ordered Sc3SiTe0.5Se1.5 (space group C2/m)
functional: DFT-r2SCAN
maximum ρλ over the transport axes: 36.8 ×10⁻¹⁶ Ω m²

V2Tb5O12 (space group P-1)
functional: r2SCAN+U
volume per atom: 12.9 Å3/atom

Ba2Au2Al6Ge3 (space group I4mm)
functional: DFT-r2SCAN
volume per atom: 22.0 Å3/atom

GaY8Te4S3 (space group R-3m)
functional: r2SCAN+rVV10
S quadrupolar coupling constant CQ (absolute value): 1.54 MHz
frequency of the uppermost S NQR line: 0.827 MHz

TlAsI4 (space group C2/c)
functional: r2SCAN+rVV10
I 5p orbital occupancy per atom: 5.2
I 5p-band center vs. VBM (occupied states): -1.60 eV

RuC3O3Br2 (space group C2/m)
functional: r2SCAN+rVV10
electron effective mass along the b axis: 3.1 m₀
electron effective mass at 8° from the a axis: 5.1 m₀
me* at 8° from the ab-plane normal: 14 m₀

VGdF6 (space group Fm-3m)
functional: r2SCAN+U
Nv at 300 K: 1.4e+21 cm⁻³
E(VB) − E(VB−1) in the spin channel of the valence-band maximum: 0.00 eV

Al4NiCoSc2 (space group Amm2)
functional: DFT-r2SCAN
Ni quadrupolar coupling constant CQ (absolute value): 6.57 MHz
frequency of the uppermost Ni NQR line: 3.69 MHz

LaCrAs2O8 (space group P-3m1)
functional: r2SCAN+U
pressure derivative of the band gap: 15.4 meV/GPa
computed hydrostatic deformation potential of the gap (dE_g/dlnV): -1.74 eV
computed direct band gap deformation potential ∂Eg,dir/∂ln V: -1.75 eV
log-log slope of magnetic moment versus volume: 0.14
bulk modulus: 113 GPa

Mn2PrGe2 (space group I4/mmm)
functional: DFT-r2SCAN
formation energy: -0.62 eV/atom

SnRhMgSc (space group F-43m)
functional: DFT-r2SCAN
mean Sc Bader volume: 11.8 Å3
mean Mg Bader volume: 5.9 Å3
mean Rh Bader volume: 26.2 Å3
mean Sn Bader volume: 27.1 Å3

PuSbI6 (space group C2)
functional: r2SCAN+rVV10 shifted to the HSE06 gap
refractive index n for 589 nm light polarised normal to (001): 2.31
589 nm refractive index along an indicatrix axis inclined at 5° to a: 2.37
refractive index n for 589 nm light polarised nearly perpendicular to (010): 2.37

Ga2BiCaO6 (space group R3)
functional: DFT-r2SCAN
Bi quadrupolar coupling constant CQ (absolute value): 55.6 MHz
frequency of the uppermost Bi NQR line: 9.26 MHz

GaAg2Sr (space group P6_3/mmc)
functional: DFT-r2SCAN
Sr 4d partial density of states at the Fermi level per eV per Sr atom: 0.43
Ag 4d partial density of states at the Fermi level per eV per Ag atom: 0.064
Ga 4s partial density of states at the Fermi level per eV per Ga atom: 0.050
Ga 4p partial density of states at the Fermi level per eV per Ga atom: 0.86

Al2K2As2O7 (space group P-3m1)
functional: DFT-r2SCAN
DOS effective mass md* of the conduction band: 1.6 m₀
effective density of states at the conduction band edge at 300 K: 5.1e+19 cm⁻³
CB1–CB2 separation: 0.80 eV
effective mass of holes: 5.7 m₀
m*_DOS,h: 15 m₀
Nv at 300 K: 1.5e+21 cm⁻³

Sn2Ca5As (space group I4/mcm)
functional: DFT-r2SCAN
number of electrons outside the atoms per formula unit: 0.38

Rh2Co2Zr7 (space group Imm2)
functional: DFT-r2SCAN
Zr 4d orbital occupancy per atom: 3.1
centre of gravity of the occupied Zr 4d states with respect to the Fermi energy: -2.02 eV
Co 3d orbital occupancy per atom: 7.9
centre of gravity of the occupied Co 3d states with respect to the Fermi energy: -2.16 eV
Rh 4d orbital occupancy per atom: 8.3
centre of gravity of the occupied Rh 4d states with respect to the Fermi energy: -3.07 eV

Au2PtSr8N (space group P2/m)
functional: DFT-r2SCAN
Sr 4d partial density of states at the Fermi level per eV per Sr atom: 0.45
Pt 5d partial density of states at the Fermi level per eV per Pt atom: 0.038
Au 5d partial density of states at the Fermi level per eV per Au atom: 0.021
N 2p partial density of states at the Fermi level per eV per N atom: 0.20

PtPd4La (space group Cmmm)
functional: DFT-r2SCAN
bulk elastic modulus: 150 GPa

ordered Rb0.5Li0.5Br0.5Cl0.5 (space group Cmcm)
functional: r2SCAN+rVV10 shifted to the HSE06 gap
long-wavelength refractive index: 1.63
electronic part of the relative permittivity (εel): 2.67
n(589 nm): 1.65
double refraction at long wavelengths: 0.013
birefringence Δn at 589 nm: 0.013
V-number: 44

VPtTe4 (space group C2/m)
functional: r2SCAN+rVV10
Pt 5d orbital occupancy per atom: 8.9
centre of gravity of the occupied Pt 5d states with respect to the Fermi energy: -4.02 eV
V 3d orbital occupancy per atom: 3.8
centre of gravity of the occupied V 3d states with respect to the Fermi energy: -1.49 eV
Te 5s orbital occupancy per atom: 1.9
centre of gravity of the occupied Te 5s states with respect to the Fermi energy: -11.31 eV

Al6Ga2Co (space group P-62m)
functional: DFT-r2SCAN
width of the energy range where the principal components of Re ε differ in sign: 0.00 eV
average interband ε₂ between 800 and 2500 nm: 30

CaLi4P2 (space group R-3m)
functional: DFT-HSE06
computed energy gap: 1.74 eV

Tl2TeS8 (space group P-1)
functional: r2SCAN+rVV10 shifted to the HSE06 gap
long-wavelength refractive index: 2.71
electronic part of the relative permittivity (εel): 7.35
n(589 nm): 3.23
double refraction at long wavelengths: 0.676
birefringence Δn at 589 nm: 0.952
direct absorption edge (α = 1 μm⁻¹): 2.04 eV